First-principles data

TaB2 (P6/mmm), added Ru atom, having taken the site of one B, which it pushed off by r²SCAN → μ(Ru) 0 μ_B, Ω_rel 24.6 Å³, minimum Ru-B distance 1.98 angstrom